DFT results

[HSE06 on r2SCAN+rVV10 geometries] boron-doped Ga0.75Sc0.25N, hexagonal BN-like polymorph with planarity enforced, 8.33% cation-site doping, stress-free, one quasi-random Ga32Sc12B4N48 cell (remark: not checked against measurements): E_VBM − E_VBM(wurtzite), aligned at the anions = 0.18 eV, CBO with respect to the wurtzite phase (anion-aligned, positive if higher than in wurtzite) = -0.21 eV